First-principles data

Formula	Space group	Method	400–700 nm absorption cross section per volume of a sphere in water in the small-particle limit [μm²/μm³]	700–1350 nm absorption cross section per volume of a sphere in water in the small-particle limit [μm²/μm³]
NaHg5 intermetallic	Cmmm, no. 65	DFT (r2SCAN)	13	8.5
MgIn intermetallic	C2/m, no. 12	DFT (r2SCAN)	5.1	2.0
IrPdSn2 intermetallic	Pmc2_1, no. 26	DFT (r2SCAN)	15	4.8
holmium copper silicide (Ho3Cu4Si4)	Immm, no. 71	DFT (r2SCAN)	12	5.0
YTe2S	Cmcm, no. 63	r²SCAN+rVV10	28	0.88
copper zinc germanide (Cu6Zn5Ge)	P2/m, no. 10	DFT (r2SCAN)	17	2.6
TiFeCoZn intermetallic	Pmmm, no. 47	DFT (r2SCAN)	11	3.8
PuPd5 intermetallic	Cmmm, no. 65	DFT (r2SCAN)	13	4.7
NbPdGa intermetallic	I4mm, no. 107	DFT (r2SCAN)	12	4.4
barium rhodium boride (Ba2Rh5B4)	Fmmm, no. 69	DFT (r2SCAN)	17	5.6
BaPdAl intermetallic	P2_13, no. 198	DFT (r2SCAN)	24	7.1
LaY4Al5 intermetallic	P4/mmm, no. 123	DFT (r2SCAN)	13	3.0
ScPd4In intermetallic	C2/m, no. 12	DFT (r2SCAN)	17	5.1
LiMgHf2Rh4 intermetallic	R-3m, no. 166	DFT (r2SCAN)	20	4.2
La5Ru3Ga2 intermetallic	I2_13, no. 199	DFT (r2SCAN)	12	4.0
Ti2Rh4Zn3 intermetallic	P-3m1, no. 164	DFT (r2SCAN)	10	4.3